Calculated properties

LDA run on TaWCSe2 (space group P3m1, trigonal) finished: V/N = 15.9 Å3/atom
HISS run on CaHfPt2Sn (space group I-4m2) finished: V/N = 21.8 Å3/atom
r²SCAN run on CsGaSe2 (space group C2/c, monoclinic) finished: V/N = 35.0 Å3/atom
LDA run on HfNi2Si2 (space group I4/mmm), at 15 GPa finished: V/N = 12.1 Å3/atom